Calculated properties

Calculations on Cu substituted for Co at the Σ3 (112)[1-10] STGB in cubic fluorite-type CoSi2 (replacing the most tightly squeezed cobalt atom, one solute atom for every 1.04 nm²) with DFT-r2SCAN (remark: not checked against measurements) yield a solute segregation energy, referenced to a substitutional site in bulk CoSi2 (negative values favour segregation) of 0.26 eV.

Calculations on P63mc AlN containing 3.0×10²¹ cm⁻³ of S_N substitutional defects (6.25% of N sites) (periodically doped with neutral impurities, r2SCAN cell parameters from before doping, excluding SOC) with HSE06 on r2SCAN geometries (remark: not checked against measurements) yield a mean energy of the majority-spin S p level in the valence band (above the valence band edge) of -0.05 eV, a bottom of the majority-spin S p level in the valence band (above the valence band edge) of -0.11 eV, a top of the majority-spin S p level in the valence band (above the valence band edge) of 0.090 eV, a filling of the majority-spin S p level in the valence band of 100 % and a share on S of the majority-spin S p level in the valence band of 29 %.

Calculations on gaseous MoH2F3 (name: trifluorodihydridomolybdenum) with binary-encounter-Bethe (BEB) theory on G0W0 levels//ωB97X-D3(BJ) (remark: not checked against measurements) yield a maximum total electron-impact ionization cross section of 9.04 Å² and an electron kinetic energy at the ionisation cross-section peak (E_peak) of 102 eV.

Calculations on an O atom (bonded to 1 In and 2 Ga at 1.86 to 2.11 Å) in amorphous In-Ga oxide (In:Ga = 1:2) (defect-free, quenched sample 6) with LAK on r2SCAN geometries (remark: such values missed their lab check; a learned potential made the glass) yield a ¹⁷O NMR quadrupolar coupling parameter C_Q of 5.14 MHz.

Calculations on the reaction Ti(CH3)2* → Ti(CH2)(CH3)* + H* on Si/Ti-terminated C54-TiSi2(131) (axes a < b < c) with harmonic transition-state theory on rev-vdW-DF2 (remark: this method missed its lab check on barriers; the barrier may be too low, as DFT didn't follow the whole path) yield a decadic logarithm of the forward rate coefficient in s⁻¹ at 200 °C of 3.4, a decadic logarithm of the forward rate coefficient in s⁻¹ at 300 °C of 5.1, a decadic logarithm of the forward rate coefficient in s⁻¹ at 400 °C of 6.2 and a base-10 logarithm of the per-site reverse rate constant in s⁻¹ at 300 °C and unit coverages of 8.8.

Calculations on an N atom (bonded to 1 Al at 1.90 Å and 3 Ga at 1.95 to 1.96 Å; 3.2 Å from the defect's centre; 1.0 Å into the Al0.25Ga0.75N from the interface at the Ga face (0001) of GaN) at an N vacancy (charge 0; spin moment 1 μB; 1.0 Å into the Al0.25Ga0.75N from the interface at the Ga face (0001) of GaN) in a stack of pseudomorphic Al0.25Ga0.75N on GaN(0001) with PBEsol ΔSCF on HSE06 geometries (remark: atoms' shifts narrowly missed their lab check; one small model of the interface; the alloy is an ordered stand-in; the mean of any spin-split line; includes this model's interface dipole) yield a N 1s CLS vs. the mean BE in the defect-free GaN interior of -0.16 eV.

Calculations on the Al–Zn complex (Al(Ga)–Zn(Ga)) in GaN (q = 0, S = 1/2, approximately C1 symmetry) with r2SCAN on HSE06 geometries yield a net unpaired spin on all aluminum atoms combined of 0.00 electrons, a net unpaired spin on all gallium atoms combined of -0.03 electrons, a net unpaired spin on all nitrogen atoms combined of 1.00 electrons and a net unpaired spin on all zinc atoms combined of 0.03 electrons.

Calculations on the gas-phase dissociative electron attachment e⁻ + FeCpMe(CO)2 → FeCpMe(CO)⁻ + CO with PBE0-D3(BJ)//ωB97X-D3(BJ) (remark: not checked against measurements; the double hybrid and the other functionals disagree) yield a reaction threshold energy from thermochemistry at 0 K of 0.34 eV.